Simulation summary

| formula | symmetry | functional | result |
|---|---|---|---|
| Ca2ZnBi2 | P21/c | r2SCAN+rVV10 | d<sub>NN</sub>(Zn–Bi) 2.69 angstrom; d<sub>NN</sub>(Ca–Bi) 3.19 angstrom |
| Cs<sub>4</sub>(SH)<sub>2</sub>Se | I4/mmm, #139 | r2SCAN+rVV10 shifted to the HSE06 gap | ordinary refractive index at 589 nm 1.91; refractive index along the c axis at 589 nm 2.03 |
| Mg<sub>3</sub>Rh<sub>3</sub>Sn | R-3m, #166 | r2SCAN | d<sub>NN</sub>(Mg–Rh) 2.68 angstrom; d<sub>NN</sub>(Rh–Sn) 2.68 angstrom |
| Y2CuAg | Amm2 | r2SCAN | Fermi-level density of states 0.86 per eV per atom |